DFT results

formula, symmetry, case, functional, ionization potential [eV]
LiLuCl4, P2/c, (100) surface, DFT-r2SCAN, 8.42
K2B2Se7(11-1) slab, C2/c, -, DFT-r2SCAN, 4.58
GeSiO4, I-4, (100) surface, DFT-r2SCAN, 8.60
BaYCl5, C2/c, (111) surface, DFT-r2SCAN, 7.67
InCdPSe(11-20) slab, R3m, -, DFT-r2SCAN, 5.69
perovskite CeSrO3(121) slab, -, -, DFT-r2SCAN, 5.51
BaC4O4(100) slab, I4/mcm, -, DFT-r2SCAN, 5.33
CaMg2Bi2, P-3m1, (10-11) surface, DFT-r2SCAN, 3.95
CdAlSbTe, Pmn21, (010) surface, DFT-r2SCAN, 5.00
monoclinic Bi2Te4O11(001) slab, -, -, DFT-r2SCAN, 5.60
ZrCuSiAs-type LaZnAsO, P4/nmm, (102) surface, r²SCAN+rVV10, 3.79
Mo6ScNa9O24(11-20) slab, R-3, -, DFT-r2SCAN, 7.04
YMn2O5, Pbam, (100) surface, r²SCAN+rVV10, 5.14
IrPTe(001) slab, Pbca, -, DFT-r2SCAN, 5.09
half-Heusler MgLiSb(110) slab, F-43m, -, DFT-r2SCAN, 5.34
NbCsN2(100) slab, I-42d, -, r²SCAN+rVV10, 3.02
BeHg3Se4(100) slab, P-43m, -, r²SCAN+rVV10, 5.50
CuInGeS4, I-4, (100) surface, DFT-r2SCAN, 6.05
Tl2SiS3(010) slab, P-1, -, r²SCAN+rVV10, 5.20
Mn2Ca2As2O(111) slab, C2/m, -, DFT-r2SCAN, 3.85
TiLiKO3(110) slab, Cmcm, -, DFT-r2SCAN, 4.98
Bi3LaTe6(10-1) slab, P2_1/m, -, r²SCAN+rVV10, 4.46
Sc2GeTe4(100) slab, C2/m, -, r²SCAN+rVV10, 4.95
ordered PbSe0.5S0.5(10-14) slab, R-3m, -, r²SCAN+rVV10, 4.52